DFT results

According to HSE06, InGaYLa (F-43m) has a min. optical phonon freq. at Γ (imag. as negative) of 119.1 1/cm.

At the PBEsol level, Mo2W (P4/nmm) (fixed TaMo2 cell) shows a ρλ product along [001] of 7.479 10⁻¹⁶ Ω m².

According to HSE06, CuPtLaCa (Amm2) has a calculated electronic band gap of 0.00 eV.

According to AFQMC, BaHSCl (P63mc) has a cohesive energy (E_coh) of 3.905 eV per atom.